Computed values

formula; space group; system; theory; remark; defect formation energy [eV]
Zn2SeTe; P-4m2; neutral Te-on-Se antisite, 32-atom cell, from the pure elements; PBE; doubtful: it includes the strain energy of another functional's geometry; 0.69
rock-salt InN; Fm-3m; neutral B interstitial, 32-atom cell, In-rich; PBE+D3(BJ); doubtful: it includes the strain energy of another functional's geometry; 3.17
Ga₄PAs₃; No. 121; neutral Vac_As (site 2 of 2), 32-atom supercell, referenced to the pure elements; RPBE; doubtful: it includes the strain energy of another functional's geometry; 2.87
ScPdSb; Imm2; neutral Sb vacancy, under +0.75% of biaxial strain in the (110) plane (on the ordered crystal's own axes), 24-atom cell, from the pure elements; PBEsol; -; 4.29
Sn₂PtS₃Se₃; -; neutral Vac_Se (site 1 of 3) in a sheet, 27-atom supercell, referenced to the pure elements; PBE; -; 1.57
BeGePAs; No. 160; neutral Be_Ge, 28-atom supercell, referenced to the pure elements; LDA; doubtful: it includes the strain energy of another functional's geometry; 0.25
Sc₄AlN₅; No. 166; neutral Al_Sc (site 1 of 2), 40-atom supercell, referenced to the pure elements; r2SCAN; doubtful: it includes the strain energy of another functional's geometry; 2.31
Al₃PAsSb; No. 8; neutral Vac_Al (next to 1 As, 1 P and 2 Sb), 54-atom supercell, referenced to the pure elements; RPBE+D3; doubtful: it includes the strain energy of another functional's geometry; 2.57
indium(III) arsenide; No. 44; neutral In_As, in-plane strain: +2.25% biaxial, plane: (110), cell size: 32 atoms, μ_As at the As-rich limit; PET-OMat-S (machine-learned potential); -; 2.16
Ti₂MoNi; No. 225; neutral Ti_Mo, 32-atom supercell, referenced to the pure elements; MACE-MPA-0 (machine-learned potential); -; 0.85
C14 HfAl2; P63/mmc; neutral Hf-on-Al antisite (site 1 of 2), 36-atom cell, Al-rich; AM05; doubtful: it includes the strain energy of another functional's geometry; 3.07
AgInPt₃O₈; No. 160; neutral Vac_O (site 2 of 4), 26-atom supercell, referenced to the pure elements; LDA; doubtful: it includes the strain energy of another functional's geometry; 3.10